First-principles data

crystal	case	method	remark	E$_{form}$ in charge state q = 0, referenced to the as-built neutral configuration [eV]
a regular Si atom (as a self-trapping site) near the interface of HfO2/SiO2 on Si(110)	0.9 Å into the amorphous SiO2 from interface 2, the first interface of SiO2 with HfO2, at a site bonded to 4 O, Fermi level at the VBM of Si	HISS	one site in one model; not checked against measurements	0.00